Calculated properties

r²SCAN+SOC predicts that LaGa3Al (No. 107) (remark: doubtful: it includes the strain energy of another functional's geometry) has a formation enthalpy of -0.53 eV/atom.
vdW-DF3-opt2 gives Zr substituting for Ba in tetragonal BaO2 (I4/mmm) (1 in 16) (remark: doubtful: the cells may differ in a second way, such as a distortion that only some of them made, so their differences needn't come from the stated change) an energy of substitution of -1.71 eV.